bare monoclinic HfO2(-111), Hf atom (bonded to 4 N, and to 2 O of the surface) of intact adsorbed Hf(NEtMe)4, coverage 0.76 per nm² | HSE06 ΔSCF on r²SCAN+rVV10 geometries (remark: not checked against measurements; less sure for a transition metal in a compound) | shift in Hf 4f7/2 binding energy from that of Hf with 4 N nearest neighbours in Hf(NEtMe)4 vapour 0.50 eV